Calculations on a 2D form of BiSb₅Se₃Te₆ in Cm, no. 8 (1 layer) with r²SCAN+rVV10 yield an electron affinity of 4.32 eV.
When CdTe (zinc blende, F-43m) is measured, the electron affinity is 4.28 eV (300 K). With HSE06, we obtain for wurtzite CdTe (101̄0) in P6₃mc, no. 186 (4.0 Å film) an electron affinity of 3.36 eV.
With PBEsol, we obtain for the (100) surface of TeO2 in P43212 (9.6 Å film) an electron affinity of 3.03 eV.
With HSE06@PBE, we obtain for ordered ZnSe₀.₅Te₀.₅ (112̄0) in P3m1, no. 156 (8.4 Å film) an electron affinity of 3.45 eV.
With HSE03, we obtain for a 2D form of BiSb₇Te₁₂ in R3m, no. 160 (2 layers) an electron affinity of 4.20 eV.
When InN (P63mc) is measured, the electron affinity is 5.8 eV (approximate). Calculations on InN (112̄0) (7.1 Å film) with PBE yield an electron affinity of 4.61 eV.
With PBE+D3(BJ), we obtain for a 2D form of LiPO₂H₂ in C2/m, no. 12 (2 layers) an electron affinity of 0.92 eV.
With LDA, we obtain for Ga₃NAs₂ (100) in Imm2, no. 44 (5.7 Å film) an electron affinity of 4.64 eV.